orthorhombic KNb<sub>3</sub>O<sub>6</sub>(SeO<sub>3</sub>)<sub>2</sub> (Pbcm) | r2SCAN shifted to the HSE06 gap | refractive index in the long-wavelength limit 2.04 | electronic contribution to the dielectric constant 4.18 | n(589 nm) 2.11 | long-wavelength birefringence 0.099 | birefringence value (Δn) at λ = 589 nm 0.112 | reciprocal dispersive power 24
Chevrel-phase SnMo<sub>6</sub>Se<sub>8</sub> | DFT-r2SCAN | stiffness coefficient c<sub>11</sub> 78.8 GPa | stiffness coefficient c<sub>12</sub> 48.9 GPa | stiffness coefficient c<sub>13</sub> 43.1 GPa | stiffness coefficient c<sub>33</sub> 168 GPa | stiffness coefficient c<sub>44</sub> 26.8 GPa | stiffness coefficient c<sub>14</sub> 6.8 GPa